Simulation summary

crystal & space group & system & theory & remark & highest optical phonon frequency at Γ [1/cm] \\
\hline
HfCrSi2C4 & No. 156 & - & r2SCAN & without LO-TO splitting & 869 \\
Cs2Al2P2S & C2/m & +1% biaxial strain in the (001) plane & HSE12s+SOC & without LO-TO splitting & 434 \\
PbCdSn2Se4 & No. 47 & - & AM05 & without LO-TO splitting & 144 \\
TaV2MoS6 & No. 146 & pressurized to 5 GPa & r2SCAN & without LO-TO splitting & 468 \\
Ta2Co & No. 140 & -2% (001) biaxial strain & PET-OMAD-S (machine-learned potential) & without LO-TO splitting & 287 \\
PbSi3O8 & No. 10 & - & PBEsol & without LO-TO splitting & 896 \\
ordered Sn0.375Si0.625 & No. 215 & - & LDA & without LO-TO splitting & 435 \\
Ti2Sn3S4Se6 & P3m1 & - & PET-OMat-S+D3(BJ) (machine-learned potential) & without LO-TO splitting & 340 \\
Cu2Ag2Al & No. 139 & - & PBEsol & without LO-TO splitting & 283 \\
dimolybdenum nitride (Mo2N) & No. 166 & pressurized to 8 GPa & PBEsol & without LO-TO splitting & 659 \\
WZnAl2 & No. 119 & -1% (001) biaxial strain & PET-OMat-S (machine-learned potential) & without LO-TO splitting & 357 \\
MoCu3Al2 & P4/mmm & - & HSE06 & without LO-TO splitting & 288 \\
HgZnCdSe3 & No. 9 & +2% axial strain in the [010] direction & Stillinger-Weber (force field) & without LO-TO splitting & 308 \\
Li2NaAuO & P4/mmm & - & PBEsol+D3 & without LO-TO splitting & 520 \\
AgGaSe2O8 & C2/m & - & MACE-MPA-0 (machine-learned potential) & without LO-TO splitting & 843 \\
V3Cu2 & No. 139 & - & PET-MAD-S 1.6 (machine-learned potential) & without LO-TO splitting & 318 \\